DFT results

At the r²SCAN+rVV10 level, the band of the O-H stretch of OH bonded to Hf (one mode per cell) at the reacting site before the step O-H* + TaCl5 → O-TaCl4* + HCl on hydroxylated monoclinic HfO2(-111), with 2.3 terminal OH and 2.3 bridging OH per nm² (1.3 nm² cell) shows a mean bond length ⟨r⟩ of the stretching bonds of 0.961 Å and a bond-projected interatomic force constant in Cartesian coordinates of 49.7 eV/Å².

According to DFT-r2SCAN, a Si₂Ge≡Ge• centre near the SiO2/relaxed Si0.5Ge0.5(001) interface (1.4 Å into the Si0.5Ge0.5 from interface 1, total charge 0, reaction: Ge• + H2O → Ge-OH + H) (remark: one path at one site in one model; the released atom ends up bonded, not free; more than one step, with one saddle converged; not checked against measurements) has an ETS relative to neutral DB + H2O(g) of 1.54 eV.

According to DFT-r2SCAN, interstitial C near the a-Al2O3/a-InGaZn4O7 interface (5.7 Å into the amorphous InGaZn4O7 from interface 2, bonded to 3 O at charge +4, bonded to 1 In + 2 O at charge +2, Fermi level at the VBM of amorphous InGaZn4O7, against graphite) (remark: one site in one model; includes a wider rearrangement of the stack; not converged with the cell's size; its depth differs with its charge; not checked against measurements) has a formation energy, charge state +3 of -0.44 eV.

At the ωB97M-V/SMD//B3LYP-D4 level, the intermediate in the aqueous oxidation of the Si-H bond of Si(SiH3)2(OH)-H (a cluster model of silicon) by H2O2 with HF (3 further explicit waters, etchant at 1 mol/L, its parts already together, multistep oxidation; at this point: adduct) shows a Wiberg bond order between the central Si and the leaving H of 0.89, an IAO charge on the central Si atom of 0.69 e and a leaving H atom charge (IAO) of -0.16 e.

At the DFT-r2SCAN level, an O atom (bonded to 4 In; 3.66 Å from the defect) at an O vacancy holding two H (charge +2; as one H on metal and a hydroxyl; the missing O was bonded to 3 In and 1 Ga; nearest metals In at 2.1 Å, Ga at 2.2 Å, In at 2.2 Å, In at 2.5 Å and In at 3.4 Å) in indium gallium oxide (amorphous, 3 In per 1 Ga) (remark: not checked against measurements; a learned potential made the glass; without the cell's charged background, about 0.2 eV higher per unit of positive charge; with the core hole its sign may differ) shows an initial-state O 1s core-level binding energy shift relative to the O average in the defect-free film of 0.05 eV and an initial-state oxygen 1s core-electron binding energy minus that of the same atom without the defect of 0.14 eV.

According to RPBE on r²SCAN geometries, the recoil ejection of F from the surface of F-bearing amorphous Al2O3, rearranged (kick along the outward normal to the F atom, which has 2 F-Al bonds to the surface and lies 1.58 Å below the highest atom, 1.11 nm² cell at 0 K) (remark: not checked against measurements; a learned potential made the glass) has an energy to remove a neutral F atom to infinity without relaxation of 7.07 eV.

According to optB88-vdW//rev-vdW-DF2, the reaction Hf(N(CH3)2)3(NH2)(Cp)* + H* → Hf(N(CH3)2)2(NH2)(Cp)* + HN(CH3)2* on Hf/N-terminated HfN(100) (remark: the same calculation in rev-vdW-DF2 missed its lab check; a much lower path may exist) has a ΔE‡ from the separately adsorbed reactants of 2.00 eV.

At the r²SCAN on HSE06 geometries level, the Si–Ta complex (Si_Hf–Ta_Hf) in ordered Hf0.5Zr0.5O2 (Pc, no. 7) (polar orthorhombic phase, Hf and Zr in alternate (001) planes, charge 0, spin 1/2, about C1 symmetry, nucleus: O with 2 Zr at 2.08 to 2.13 Å and 1 Ta at 2.14 Å, 2.14 Å from the atom with the most spin) (remark: this charge is never the stable one; in a test radical the isotropic part was over 25% off the all-electron value) shows a ¹⁷O A_iso of -2.60 MHz and an anisotropic part b of the ¹⁷O hyperfine interaction (A∥ = a_iso + 2b) of -3.97 MHz.

According to r²SCAN-D4//ωB97X-D3(BJ), the gas-phase abstraction Ti(CH3)2Cp2 + H → Ti(CH2)(CH3)Cp2 + H2 (remark: the same calculation in ωB97M-V missed its lab check on activation energies) has an enthalpy barrier at 298 K with respect to the free reactants on the doublet potential energy surface of -11.6 kJ mol⁻¹.

According to DFT-r2SCAN, a nitrogen dangling bond with three Ga neighbours plus an added H atom, near the interface of a Si3N4 on GaN(1-100) stack (1.1 Å into the GaN from interface 2) (remark: one site in one model; this method missed its lab check) has a N-H bond distance, charge state 0 of 1.021 Å, an ωe of the N-H stretch, charge state 0 of 3389 cm⁻¹, an anharmonically corrected N-H stretching frequency, q = 0 of 3213 cm⁻¹, a harmonic ω(N-D) at charge state 0 of 2476 cm⁻¹ and an anharmonic N–D stretching-mode wavenumber (q = 0) of 2382 cm⁻¹.

According to transition-state theory with Eckart tunneling on ωB97M-V//ωB97X-D3(BJ), the protolytic ligand substitution of Al(CH3)2Cl(g) with CH3C(O)OH(g) that produces Al(CH3C(O)O)(CH3)Cl(g) and releases CH4(g) (remark: this method missed its lab check on rates; in ωB97M-V at 300 °C it's limited by collisions, so only an upper bound; overstated, as the saddle lies below the reactants) has a base-10 logarithm of the limiting high-pressure rate constant k∞ in cm³ molecule⁻¹ s⁻¹ at 100 °C of -9.4, a base-10 logarithm of the limiting high-pressure rate constant k∞ in cm³ molecule⁻¹ s⁻¹ at 200 °C of -9.4, a base-10 logarithm of the limiting high-pressure rate constant k∞ in cm³ molecule⁻¹ s⁻¹ at 300 °C of -9.4 and a base-10 logarithm of the limiting high-pressure rate constant k∞ in cm³ molecule⁻¹ s⁻¹ at 400 °C of -9.6.

At the PBEsol ΔSCF on HSE06 geometries level, an O atom (bonded to 1 H at 1.05 Å, 2 Hf at 2.15 Å and 1 In at 2.26 Å; bonded to the added H; 1.7 Å into the amorphous HfO2 from the interface) at Al on In's site with added H (charge +1; 1.0 Å into the amorphous HfO2 from the interface) in a stack of bilayer of a-HfO2 on top of a-In2O3 (remark: atoms' shifts narrowly missed their lab check; one small model of the interface) shows an O 1s core-level shift relative to the same atom in the defect-free structure of 1.52 eV, an initial-state contribution to the O 1s core-level shift relative to the same atom without the defect of 1.14 eV and a final-state contribution to the O 1s core-level shift relative to the same atom without the defect of 0.38 eV.